DFT results

| crystal | symmetry | case | method | result |
|---|---|---|---|---|
| Pd2Pt5Al | Pbam | - | r2SCAN | g(EF) 1.14 per eV per atom |
| NbCuGa | Amm2 | - | r2SCAN | dNN(Cu–Cu) 2.45 angstrom; minimum copper–gallium bond distance d_min 2.45 angstrom; dNN(Ga–Ga) 2.45 angstrom; minimum niobium–copper bond distance d_min 2.85 angstrom; dNN(Nb–Nb) 2.86 angstrom |
| Sc4Mo2Si3C3 | C2/c | - | HSE06 | calculated electronic band gap 0.00 eV |
| LiSr3FeO6 | R-3c | - | r²SCAN+U | net magnetic moment μ 0.00 μB per atom |
| FeNi4Cu | Pmmm | - | r2SCAN | mean atomic volume 10.9 Å3/atom |
| SrV2(PO4)2·2H2O | C2/m | - | r²SCAN+U | electric field gradient Vzz at Sr -4.33 ×10²¹ V/m²; EFG asymmetry (Sr) 0.09; Sr NQCC (absolute value) 32.0 MHz; max. NQR freq. (Sr) 5.33 MHz; electric field gradient Vzz at V -1.59 ×10²¹ V/m²; EFG asymmetry (V) 0.86 |
| Ir6GaAl5 | Cmmm | - | r2SCAN | formation energy -0.93 eV per atom |
| Pd9PtAl2 | P4/mmm | - | r2SCAN | mean atomic volume 14.7 Å3/atom |
| R-13 | Cmc21 | - | r²SCAN + SOC | r2SCAN band gap with spin-orbit coupling 7.15 eV |
| MoGa12Al6 | R-3 | - | r2SCAN | calculated electronic band gap 0.00 eV |
| Sc5Mg2Pd2Au | P4/mbm | - | r2SCAN | volume-normalised absorption cross-section of a small spherical particle in water over 400–700 nm 25 μm²/μm³; volume-normalised absorption cross-section of a small spherical particle in water over 700–1350 nm 6.4 μm²/μm³ |
| LaY2Rh3 | P-3m1 | - | r2SCAN | mean atomic volume 21.0 Å3/atom |
| Cs2SnSe4 | C2/m | 119Sn Mössbauer spectroscopy | r²SCAN+rVV10 | Sn isomer shift δ (vs. CaSnO3 or SnO2) 1.58 mm/s; tin quadrupole splitting Δ 1.18 mm/s; electric field gradient Vzz at Sn -14.0 ×10²¹ V/m²; EFG asymmetry (Sn) 0.31 |
| LiRaYO3 | Cmcm | - | r2SCAN | average Bader charge of Li 0.87 e; average Bader charge of Ra 1.57 e; average Bader charge of Y 2.15 e; average Bader charge of O -1.53 e |
| Sr2InSn4 | P21/m | - | r2SCAN | electric field gradient Vzz at In -7.97 ×10²¹ V/m²; EFG asymmetry (In) 0.97; In NQCC (absolute value) 149 MHz; max. NQR freq. (In) 22.8 MHz |
| HfTiPd2Sn2 | Pm | - | r2SCAN | bulk modulus K 133 GPa |
| BaMgSn6 | P4/mmm | - | r2SCAN | hyperbolic window width 0.64 eV; interband ε2 averaged over 800–2500 nm 26 |
| TiFe2Ir | F-43m | - | r2SCAN | g(EF) 0.34 per eV per atom |
| Ba2InGeTe5 | Cmc21 | - | r²SCAN+rVV10 | average Bader charge of Ba 1.40 e; average Bader charge of In 0.79 e; average Bader charge of Ge 0.47 e; average Bader charge of Te -0.81 e |
| SrAgGa2Ge | Imm2 | - | r2SCAN | volume-normalised absorption cross-section of a small spherical particle in water over 400–700 nm 13 μm²/μm³; volume-normalised absorption cross-section of a small spherical particle in water over 700–1350 nm 6.7 μm²/μm³ |
| Y3RhIr2In3 | P-62m | 193Ir Mössbauer spectroscopy | r2SCAN | isomeric shift of iridium referred to Ir metal 1.36 mm/s |
| Y3Mg3CuGa2 | P-62m | - | r2SCAN | unscreened plasma frequency 3.12 eV; root-mean-square Fermi velocity 4.56 ×10⁵ m/s; electrical resistivity times electron MFP 24.8 ×10⁻¹⁶ Ω m²; ħω_p,min 1.85 eV; plasma frequency along the direction where it is highest 4.72 eV; resistivity–mean free path product along the best axis 10.7 ×10⁻¹⁶ Ω m² |
| Cs4La3NpS8 | R-3m | - | r²SCAN+rVV10 | average Bader charge of Cs 0.79 e; average Bader charge of La 1.92 e; average Bader charge of Np 1.91 e; average Bader charge of S -1.35 e |
| Sc5Zr3N8 | R-3m | - | r2SCAN | real dielectric function ε1(633 nm) -1.6; imaginary part of the dielectric function at 633 nm 0.70 |